DFT results

1. F-43m BN(110) on P-3m1 SrZn2As2(0001): r²SCAN+rVV10 work of separation 0.76 J/m², minimum atom–atom distance between film and substrate 2.10 angstrom, interfacial dipole shift 0.13 eV
2. cubic iron(110) on ferroelectric orthorhombic hafnium oxide (110): r²SCAN+rVV10 (remark: this method failed a lab check: work of separation) work of separation 2.10 J/m²
3. Pm-3m BaMoO3(100) on P-6m2 InSe(0001): r²SCAN+rVV10 (remark: this method failed a lab check: work of separation) work of separation 0.70 J/m²
4. sodium(110) in contact with N-terminated ditantalum nitride (11−21): r²SCAN+rVV10 work of separation 0.89 J/m², effective work of adhesion min(W_sep, 2γ_metal) 0.53 J/m², θc 0 degrees, interfacial spacing d 1.81 angstrom